r2SCAN run on CoNi₉Zr₂ [P4/mmm, No. 123] finished: ΔHf = -0.2 eV per atom
r2SCAN run on Au₂IrSr₆ [Pnnm, No. 58] finished: ΔHf = -0.4 eV per atom
r2SCAN+U+rVV10 run on Cl₅Mn₂Rb [Cmcm, No. 63] finished: ΔHf = -1.8 eV per atom
r2SCAN run on AcVOSe2 [C2/m] finished: ΔHf = -2.2 eV per atom
r2SCAN run on IrNi₂ [Cmcm, No. 63] finished: ΔHf = 0.1 eV per atom
r2SCAN run on Ge₃Sr₂Zn₆ [P-62m, No. 189] finished: ΔHf = -0.4 eV per atom
r2SCAN run on Pt₂Sn₂VY [Pmn2₁, No. 31] finished: ΔHf = -0.8 eV per atom
r2SCAN run on Ag₂F₉PdRb₃ [P-3m1, No. 164] finished: ΔHf = -2.1 eV per atom
r2SCAN run on Ag₃La₄Ni₂ [P2/m, No. 10] finished: ΔHf = -0.3 eV per atom
r2SCAN+U+rVV10 run on Cl₆CsMnPu [P312, No. 149] finished: ΔHf = -2.1 eV per atom
r2SCAN run on Al₉MgNi₂ [I4₁/amd, No. 141] finished: ΔHf = -0.2 eV per atom
r2SCAN run on BPtTa [Cmcm, No. 63] finished: ΔHf = -0.8 eV per atom